Calculated properties

Calculations on conversion of the ring species cyclo[C(CCH)CHCH(O)CHCHCH]* to cyclo[C(CC)CHCH(O)CHCHCH]* with release of H* onto Mo(111) with harmonic transition-state theory on r²SCAN+rVV10//rev-vdW-DF2 (remark: the same calculation in rev-vdW-DF2 missed its lab check on barriers) yield a base-10 logarithm of the forward reaction rate constant in s⁻¹ at 200 °C of 11.4, a base-10 logarithm of the forward reaction rate constant in s⁻¹ at 300 °C of 11.8, a base-10 logarithm of the forward reaction rate constant in s⁻¹ at 400 °C of 12.0 and a log10 of the reverse reaction rate per site in s⁻¹ at unit coverages and 300 °C of 5.0. Calculations on the reaction Ru(hfac)(CO)2* → Ru(hfac)(CO)* + CO* on Ru(0001) (hfac: hexafluoroacetylacetonate) with harmonic transition-state theory on optB88-vdW//rev-vdW-DF2 (remark: the same calculation in rev-vdW-DF2 missed its lab check on barriers) yield a base-10 logarithm of the forward reaction rate constant in s⁻¹ at 200 °C of 7.8, a base-10 logarithm of the forward reaction rate constant in s⁻¹ at 300 °C of 8.8, a base-10 logarithm of the forward reaction rate constant in s⁻¹ at 400 °C of 9.5 and a log10 of the reverse reaction rate per site in s⁻¹ at unit coverages and 300 °C of 8.2.